1. bare Cu(111) surface relative to amorphous SiO2 with 4.1 OH nm⁻², initial uptake of isopropoxodimethylaluminium after the inhibitor (dimethylamino)trimethylsilane (100 Pa; a full layer wherever it stays), precursor pressure of 10 Pa: transition-state theory on rev-vdW-DF2//r²SCAN+rVV10 (no better than guessing on published processes) (remark: this method missed its lab check on sticking probabilities; first steps on ideal surfaces, not a film's selectivity; one patch of a glass that a learned potential made; the reference surface relaxed to a lower form; the slab has a lower form; this approach missed its lab check on selectivity; uptake on Cu(111) may be too high; uptake on SiO2 is rough) log10 of the relative uptake rate on Cu(111) versus SiO2 at 150 °C 12.2